amorphous phase of In-Ga-Zn-O with 3:1:1 cation stoichiometry, O atom (bonded to 2 In and 1 Ga; 4.00 Å from the defect) at an O vacancy holding one H (charge +1; as H on metal; the missing O was bonded to 3 In; nearest metals In at 2.0 Å, In at 2.1 Å, In at 2.3 Å, Zn at 2.8 Å and Ga at 3.3 Å) / r²SCAN (remark: such values missed their lab check; a learned potential made the glass; includes a lasting rearrangement of the glass) / ¹⁷O quadrupole coupling C_Q (eQV_zz/h) 5.16 MHz / EFG tensor asymmetry 0.41
amorphous phase of In-Ga-Zn-O with 2:1:2 cation stoichiometry, O atom (bonded to 1 In and 3 Zn at 1.91 to 2.06 Å), quenched structure 6, no defects / r2SCAN with semicore states (remark: such values missed their lab check; a learned potential made the glass) / ¹⁷O quadrupole coupling C_Q (eQV_zz/h) 2.85 MHz